DFT results

DFT-LDA run on Cs2MgI4 [I4/mmm] finished: harmonic average of the effective mass of holes over crystal directions = 0.901 m_e
rMS-RPBEl run on Cu2ZnSiSTe3 [Cm, #8] finished: harmonic average of the effective mass of holes over crystal directions = 0.237 m_e
r2SCAN meta-GGA run on CaSiTeO6 [P-6c2, #188] finished: harmonic average of the effective mass of holes over crystal directions = 2.692 m_e
MS1 run on Al8NP7 [P-4m2, #115] finished: harmonic average of the effective mass of holes over crystal directions = 0.526 m_e